{"formula": "gas-phase ion-pair formation e⁻ + ZrCl4(NHMe2) → ZrCl4⁻ + HNMe2⁺ + e⁻", "xc": "ωB97M-V//ωB97X-D3(BJ)", "remark": "not checked against measurements", "thermochemical threshold at 0 K [eV]": 7.61}
{"formula": "gas-phase dissociative ionization e⁻ + ZrCp(NMe2)3 → ZrCp(NMe2)2 + NMe2⁺ + 2 e⁻", "xc": "B2GP-PLYP-D3(BJ)//ωB97X-D3(BJ)", "remark": "not checked against measurements; a ground state's spin is unsure; the ion is taken intact, though it has a lower isomer", "thermochemical threshold at 0 K [eV]": 12.48}
{"formula": "gas-phase dissociative electron attachment e⁻ + TeH(NHMe) → TeH + NHMe⁻", "xc": "r2SCAN-D4//ωB97X-D3(BJ)", "remark": "not checked against measurements", "thermochemical threshold at 0 K [eV]": 1.44}
{"formula": "VCl(g) + e⁻ → V(g) + Cl⁻(g)", "xc": "B2GP-PLYP-D3(BJ)//ωB97X-D3(BJ)", "remark": "not checked against measurements; a ground state's spin is unsure", "thermochemical threshold at 0 K [eV]": 0.67}
{"formula": "gas-phase ion-pair formation e⁻ + WCp(CO)(NO) → W(CO)(NO)⁺ + Cp⁻ + e⁻", "xc": "r2SCAN-D4//ωB97X-D3(BJ)", "remark": "not checked against measurements; the double hybrid and the other functionals disagree; a ground state's spin is unsure", "thermochemical threshold at 0 K [eV]": 10.67}
{"formula": "electron-induced dipolar dissociation of gaseous NiBr(NH2) into Br⁻ and Ni(NH2)⁺", "xc": "B2GP-PLYP-D3(BJ)//ωB97X-D3(BJ)", "remark": "not checked against measurements", "thermochemical threshold at 0 K [eV]": 7.51}
{"formula": "gas-phase dissociative ionization e⁻ + SiH2(OtBu) → SiH(OtBu) + H⁺ + 2 e⁻", "xc": "PBE0-D3(BJ)//ωB97X-D3(BJ)", "remark": "not checked against measurements", "thermochemical threshold at 0 K [eV]": 16.05}
{"formula": "gas-phase dissociative ionization e⁻ + IrMe → Ir⁺ + CH3 + 2 e⁻", "xc": "ωB97M-V//ωB97X-D3(BJ)", "remark": "not checked against measurements; a ground state's spin is unsure", "thermochemical threshold at 0 K [eV]": 11.71}
{"formula": "the gas-phase ion-pair formation e⁻ + CrO2F → CrO2⁺ + F⁻ + e⁻", "xc": "ωB97M-V//ωB97X-D3(BJ)", "remark": "not checked against measurements; the double hybrid and the other functionals disagree", "thermochemical threshold at 0 K [eV]": 11.31}
{"formula": "the gas-phase dissociative electron attachment e⁻ + AlOBr → AlO + Br⁻", "xc": "r2SCAN-D4//ωB97X-D3(BJ)", "remark": "not checked against measurements", "thermochemical threshold at 0 K [eV]": 0.38}
{"formula": "the gas-phase dissociative electron attachment e⁻ + RuBr(CO)4 → Ru(CO)4 + Br⁻", "xc": "B2GP-PLYP-D3(BJ)//ωB97X-D3(BJ)", "remark": "not checked against measurements", "thermochemical threshold at 0 K [eV]": -1.02}
{"formula": "gas-phase ion-pair formation e⁻ + AlMe2(OCH2CF3) → AlMe2⁺ + OCH2CF3⁻ + e⁻", "xc": "PBE0-D3(BJ)//ωB97X-D3(BJ)", "remark": "not checked against measurements", "thermochemical threshold at 0 K [eV]": 8.77}
{"formula": "the gas-phase dissociative ionization e⁻ + GeHMe3 → GeHMe2 + CH3⁺ + 2 e⁻", "xc": "CCSD(T)//ωB97X-D3(BJ)", "remark": "not checked against measurements", "thermochemical threshold at 0 K [eV]": 13.24}
{"formula": "gas-phase negative ion formation via e⁻ + Co(O)H → CoH⁻ + O", "xc": "B2GP-PLYP-D3(BJ)//ωB97X-D3(BJ)", "remark": "not checked against measurements; a ground state's spin is unsure", "thermochemical threshold at 0 K [eV]": 3.93}
{"formula": "gas-phase dissociative electron attachment e⁻ + NEtMe2 → NEtMe⁻ + CH3", "case": "parent molecule: ethyldimethylamine", "xc": "PBE0-D3(BJ)//ωB97X-D3(BJ)", "remark": "not checked against measurements", "thermochemical threshold at 0 K [eV]": 2.62}
{"formula": "the gas-phase dissociative ionization e⁻ + Ru(CO)(CNMe) → Ru(CO) + CNMe⁺ + 2 e⁻", "case": "CNMe: methyl isocyanide", "xc": "B2GP-PLYP-D3(BJ)//ωB97X-D3(BJ)", "remark": "not checked against measurements; a ground state's spin is unsure", "thermochemical threshold at 0 K [eV]": 13.43}
{"formula": "gas-phase electron-impact dissociative ionization e + TeOF2 → TeOF⁺ + F + 2e", "xc": "CCSD(T)//ωB97X-D3(BJ)", "remark": "not checked against measurements", "thermochemical threshold at 0 K [eV]": 13.46}
{"formula": "the gas-phase dissociative electron attachment e⁻ + SiH2(tBu) → SiH(tBu)⁻ + H", "xc": "B2GP-PLYP-D3(BJ)//ωB97X-D3(BJ)", "remark": "not checked against measurements", "thermochemical threshold at 0 K [eV]": 2.02}
{"formula": "gas-phase negative ion formation via e⁻ + SiHFBrI → SiHFBr⁻ + I", "xc": "PBE0-D3(BJ)//ωB97X-D3(BJ)", "remark": "not checked against measurements", "thermochemical threshold at 0 K [eV]": 1.09}
{"formula": "the gas-phase dissociative ionization e⁻ + NH2OH → H2NO + H⁺ + 2 e⁻", "case": "parent molecule: hydroxylamine", "xc": "r2SCAN-D4//ωB97X-D3(BJ)", "thermochemical threshold at 0 K [eV]": 16.55}
{"formula": "gas-phase ion-pair formation e⁻ + Ga(OiPr)2 → Ga(OiPr)⁺ + OiPr⁻ + e⁻", "xc": "r2SCAN-D4//ωB97X-D3(BJ)", "remark": "not checked against measurements", "thermochemical threshold at 0 K [eV]": 8.63}
{"formula": "the gas-phase dissociative electron attachment e⁻ + Sn(SH) → Sn + SH⁻", "xc": "ωB97M-V//ωB97X-D3(BJ)", "remark": "not checked against measurements; an atom's spin-orbit lowering may be too small", "thermochemical threshold at 0 K [eV]": 0.70}
{"formula": "the gas-phase ion-pair formation e⁻ + SiFClBrI → SiFClI⁺ + Br⁻ + e⁻", "xc": "CCSD(T)//ωB97X-D3(BJ)", "remark": "not checked against measurements", "thermochemical threshold at 0 K [eV]": 8.42}
{"formula": "gas-phase electron-impact dissociative ionization e + ReH4 → ReH3⁺ + H + 2e", "xc": "CCSD(T)//ωB97X-D3(BJ)", "remark": "not checked against measurements", "thermochemical threshold at 0 K [eV]": 10.45}